DFT results

KMgF₃(100)/SnF₃(100) / r²SCAN+rVV10 / work of separation: 0.449 J m-2 / minimum distance across the interface d_min: 2.01 Å / interface dipole (ID): -0.0847 eV
InGaN₂(010) [wurtzite (10-10)]/BiO₂(100) / r²SCAN+rVV10 / work of separation: 0.958 J m-2 / minimum distance across the interface d_min: 2.17 Å / interface dipole (ID): 0.588 eV